Computed values

Bi$_{4}$SeS$_{3}$Cl$_{4}$ in Pm | PBE+D3(BJ) | mean distance from S to its 3 nearest neighbours: 2.693 Å | mean distance from Se to its 3 nearest neighbours: 2.795 Å
BiSbS2Te in P2/m | PBE+D3(BJ) | mean distance from S to its 3 nearest neighbours: 2.720 Å
PbCdTeSO$_{6}$ in Pm | GGA-PBEsol | mean distance from S to its 3 nearest neighbours: 1.549 Å | mean distance from Te to its 3 nearest neighbours: 1.941 Å
TiSO in Cmmm | GGA-PBEsol | mean distance from S to its 3 nearest neighbours: 2.383 Å
ordered Sb$_{2}$S$_{1.5}$Te$_{1.5}$ in C2/m | GGA-PBEsol | mean distance from S to its 3 nearest neighbours: 2.749 Å
ordered Sn$_{0.5}$Ge$_{0.5}$Se$_{0.5}$S$_{0.5}$ in Pm | rVV10 | mean distance from S to its 3 nearest neighbours: 2.607 Å
Ti$_{2}$S$_{3}$O in Amm2 | GGA-PBEsol | mean distance from S to its 3 nearest neighbours: 2.394 Å
ordered W$_{1.5}$Mo$_{0.5}$S$_{3}$O in Cm | PBE+D3(BJ) | mean distance from S to its 3 nearest neighbours: 2.397 Å | mean distance from O to its 3 nearest neighbours: 2.082 Å
NbW$_{3}$S$_{4}$Te$_{4}$ in Pm | PBE+D3(BJ) | mean distance from S to its 3 nearest neighbours: 2.424 Å
HfTi$_{3}$S$_{7}$O in Amm2 | GGA-PBE | mean distance from S to its 3 nearest neighbours: 2.478 Å
HfSnS4 in Pc | GGA-PBEsol | mean distance from S to its 3 nearest neighbours: 2.572 Å
ordered HfSe$_{0.5}$S$_{1.5}$ in Cm | PBE+D3(BJ) | mean distance from S to its 3 nearest neighbours: 2.542 Å | mean distance from Se to its 3 nearest neighbours: 2.668 Å
ordered InSe$_{0.75}$S$_{0.25}$ in P2$_{1}$ | GGA-PBEsol | mean distance from S to its 3 nearest neighbours: 2.564 Å | mean distance from Se to its 3 nearest neighbours: 2.679 Å
ordered GeS$_{0.5}$Se$_{0.25}$Te$_{0.25}$ in Pm | rVV10 | mean distance from S to its 3 nearest neighbours: 2.515 Å
Nb$_{3}$Se$_{2}$S$_{4}$ in P1 | PBE+D3(BJ) | mean distance from S to its 3 nearest neighbours: 2.463 Å
Bi$_{4}$Se$_{3}$SI$_{4}$ in Pm | r²SCAN | mean distance from S to its 3 nearest neighbours: 2.716 Å | mean distance from Se to its 3 nearest neighbours: 2.822 Å
ordered Hf$_{0.25}$Ti$_{0.75}$SO in Cmmm | GGA-PBE | mean distance from S to its 3 nearest neighbours: 2.439 Å
monoclinic Ga2TeSSe in Cc | GGA-PBEsol | mean distance from S to its 3 nearest neighbours: 2.376 Å | mean distance from Te to its 3 nearest neighbours: 2.637 Å
ordered SnSe$_{1.25}$S$_{0.75}$ in Cm | GGA-PBE | mean distance from S to its 3 nearest neighbours: 2.623 Å | mean distance from Se to its 3 nearest neighbours: 2.740 Å
BiSbSTe$_{2}$ in Cm | r²SCAN | mean distance from S to its 3 nearest neighbours: 2.810 Å
Sn4S7O in P1 | GGA-PBE | mean distance from S to its 3 nearest neighbours: 2.619 Å
Bi$_{3}$SbSeS$_{2}$Te$_{3}$ in Cm | PBE+D3(BJ) | mean distance from S to its 3 nearest neighbours: 2.752 Å | mean distance from Se to its 3 nearest neighbours: 2.863 Å
TaZrS$_{4}$ in P2/m | PBE+D3(BJ) | mean distance from S to its 3 nearest neighbours: 2.510 Å